{"formula": "Ti3Zn3N", "sg": "Fd-3m", "xc": "DFT (PBEsol)", "formation energy [eV/atom]": -0.81}
{"formula": "Ga2AlNAs2", "sg": "Imm2", "xc": "r²SCAN+D3(BJ)", "remark": "doubtful: it includes the strain energy of another functional's geometry", "formation energy [eV/atom]": -0.40}